| Crystal | Symmetry | System | Theory | Remark | Surface energy per unit area [J/m²] |
|---|---|---|---|---|---|
| Hf4C3N | R-3m | (11-20) surface, 4.9 Å film | DFT (LDA) | doubtful: it includes the strain energy of another functional's geometry | 4.03 |
| rock-salt PbS | - | (001) surface, 14.6-Å-thick slab | DFT (PBEsol) | - | 0.28 |
| trigonal AlIn2NSb2 | P3m1 | (11-20) surface, 8.3-Å-thick slab | PET-OMat-S (machine-learned potential) | - | 0.13 |
| rhombohedral HfPdO3 | R-3 | (11-20) surface, 11.0-Å-thick slab | DFT (PBE) | doubtful: the cells may differ in a second way, such as a distortion that only some of them made, so their differences needn't come from the stated change | -0.38 |
| tetragonal V3Ta2CN4 | I4/mmm | (110) surface, 4.2-Å-thick slab | DFT (PBE) | doubtful: it includes the strain energy of another functional's geometry | 1.10 |
| hexagonal ordered Ta0.5Nb0.5N | P-6m2 | (11-20) surface, 7.3-Å-thick slab | PET-OMat-S (machine-learned potential) | - | 2.69 |
| cubic CoGe | - | (001) surface, 7.0-Å-thick slab | DFT (PBEsol) | doubtful: it includes the strain energy of another functional's geometry | 1.59 |
| trigonal Sc2InN3 | P-3m1 | (10-10) surface, 5.6-Å-thick slab | DFT (PBE) | - | 2.56 |